Computed values

DFT (PBEsol) predicts that the band of the Si-O stretch of OH bonded to Ga and Si (one mode per cell) at the reacting site after the step O-H* + GaMe3 → O-GaMe2* + CH4 on α-cristobalite SiO2(101) with 4.9 single silanols per nm² (1.6 nm² cell) (remark: not checked against measurements; the product may have lower forms) has an infrared intensity (per cell, field normal to the surface) of 44 km/mol.